low-density amorphous structure of InGaZnO4 at 5.24 grams per cubic centimetre, Ga atom (bonded to 4 O at 1.82 to 1.90 Å), non-defective cell, melt-quench realization 8 by HSE06 on r²SCAN geometries (remark: such values missed their lab check; a learned potential made the glass) -> quadrupole interaction constant C_Q of the ⁷¹Ga nucleus 15.0 MHz